## HfBa₃F₁₀ in Cmcm, Vac_F⁰ defect, site 8f at 0 0.4 0.04, F-rich
r2SCAN meta-GGA results
defect formation energy: 6.42 eV

## IrFe₃U₂P₄ in P4̄m2
r2SCAN meta-GGA results
net moment: 0.00 μB/atom